Compound & Symmetry & System & Method & Remark & Result \\
\hline
an isolated pair of neutral Al and Rh atoms & - & lowest electronic state found, spin-unrestricted & scalar-relativistic MP2 & unlike r2SCAN's & N↑ − N↓ at 0.4 Å separation 0.00; N↑ − N↓ at 0.45 Å separation 0.00; N↑ − N↓ at 0.5 Å separation 0.00; N↑ − N↓ at 1 Å separation 0.00 \\
substitutional hydrogen on an oxygen site, H_O, in amorphous indium gallium zinc oxide (In:Ga:Zn = 2:1:1) & - & site-averaged & HISS + transition-state theory with r2SCAN prefactors & a learned potential made the glass; not checked against measurements & log10 of the hop rate (s⁻¹) for the lowest-barrier jump of metal-bound H to form a hydroxyl, charge state +1, 100 °C -5.7; log10 of the hop rate (s⁻¹) for the lowest-barrier jump of metal-bound H to form a hydroxyl, charge state +1, 250 °C -0.4; log10 of the hop rate (s⁻¹) for the lowest-barrier jump of metal-bound H to form a hydroxyl, charge state +1, 400 °C 2.7 \\
C4 Lu4 Ni13 & Cmmm & geometry optimized at the r²SCAN level, axis convention c < a < b & PBEsol + Boltzmann transport with a constant mean free path & the same calculation in r2SCAN missed its lab check; a component's sign depends on the scattering that is assumed & initial slope dρ_H/dB of the ordinary Hall resistivity for B ∥ a at 295 K (negative if electron-like) -2.86 ×10⁻¹⁰ m³/C; ordinary Hall coefficient for B ∥ b and ω$_{cτ}$ ≪ 1 at 295 K (R$_{H}$ < 0 for electrons) 4.88 ×10⁻¹⁰ m³/C; ordinary Hall coefficient R$_{0}$ in the low-field limit (T = 295 K, H ∥ c, negative for electrons) 0.614 ×10⁻¹⁰ m³/C; direction-averaged initial slope dρ_H/dB of the ordinary Hall resistivity at 295 K (negative if electron-like) 0.877 ×10⁻¹⁰ m³/C \\
In diffusion along the Σ9 (221)[1-10] STGB in fcc Cu & - & - & r2SCAN & this method missed its lab check & energy difference between substitutional In and the most stable state of In there 0.13 eV; energy of the In–vacancy complex on Cu sites above the most stable In configuration there 0.00 eV; energy difference between the In interstitial or interstitialcy and the most stable state of In there 0.96 eV \\
Ca1 Cu2 P2 & I4/mmm & r2SCAN-optimized geometry & HSE06 & - & (ρ₀λ)_a, constant mean free path 49.5 ×10⁻¹⁶ Ω m²; ρλ along the c axis at constant λ 46.6 ×10⁻¹⁶ Ω m²; ρλ (constant λ, from direction-averaged σ) 48.5 ×10⁻¹⁶ Ω m² \\
W-site Ru in amorphous W$_{39}$Si$_{23}$N$_{38}$ & - & site-averaged & r2SCAN & not checked against measurements; a learned potential made the glass & substitution energy relative to bulk Ru and bulk W -0.24 eV \\
gas-phase reaction Al(iPr-amd)Cl2 → Al(CH3CH(CH3)NC(CH3)NCHCH3)Cl2 + CH3 & - & iPr-amd: N,N'-diisopropylacetamidinate & a collision-limit estimate on ωB97M-V//PBE0-D3(BJ) with Lindemann falloff & not checked against measurements & log10 of the upper-bound rate coefficient in s⁻¹ (300 °C, 100 Pa N$_{2}$ buffer gas) -10.5 \\
isolated slab with 2 metal-atom layers built from bulk ferroelectric Pca21 HfO$_{2}$ in the (001) orientation & - & [001] polar axis, F⁻ ions added on the positive face and oxygen replaced with fluorine on the negative, 1 per face per 26 Å², face polarity from the unrelaxed cut & r2SCAN+rVV10 & not checked against measurements; the film left that phase as it relaxed, and what it became depends on the search & mean cation–anion bond length in cation layer 1 (numbered from the positively polarized face) 2.029 Å; mean cation–anion bond length in cation layer 2 (numbered from the positively polarized face) 2.080 Å \\
gaseous Ir(Me-amd)(cod)⁺ & - & doublet, cation of: (1,5-cyclooctadiene)(N,N'-dimethylacetamidinato)iridium & ωB97X-D3(BJ) & - & Ir–N distance (center to ligand) 2.033 Å; Ir–C distance (center to ligand) 2.164 Å; ∠N–Ir–N 64 deg; N-Ir-cod angle 148 degrees \\
amorphous SiO2 with 4.1 OH per nm² & - & surface O atom (bonded to Si, and to Si of the adsorbate; 0.4 Å below the adsorbate-free surface's top heavy atom) beside the adsorbed product of the step O-H* + SiMe3(OEt) → O-SiMe2(OEt)* + CH4, coverage 0.69 per nm² & r2SCAN on r2SCAN+rVV10 geometries & one small patch, and a learned potential made the glass; the surface is metastable, as it has a lower form; the product may have lower forms & Bader effective charge of oxygen in the ground state -1.63 e; Bader charge on O in the core-hole state, including the charge of the hole -0.91 e \\
single missing O atom in a stack of amorphous HfO$_{2}$ between two TaN(001) electrodes with 4.8 further O atoms per nm² & - & interface 2, a-HfO$_{2}$ side, 6.1 Å from the electrode's surface plane, site bonded to 3 Hf, 8.0×10¹³ /cm² & LAK & one site in one model & defect charge q for the Fermi level at that of the electrode 2 e; Bader electrons gained by the electrode from the defect 1.01 \\
bare Mo(110) & - & ordered monolayer of the carboxylic acid C3H6O2 (R-COOH → RCOO* + ½ H2, R = ethyl), 3.58 molecules per nm², 1 per cell & rev-vdW-DF2 & not checked against measurements; a carboxylate has bent over, and binds through its carbon too & energy of reaction per attached molecule starting from the unfunctionalised substrate and the gas (negative if downhill) -2.43 eV; monolayer formation energy per unit area from the uncoated surface and the gas (negative if favourable) -8.7 eV/nm² \\